r²SCAN+U predicts that Fe3CrO6 in R32 has a lattice mismatch strain on Co(0001) (best symmetry-preserving match) of 1.8 %.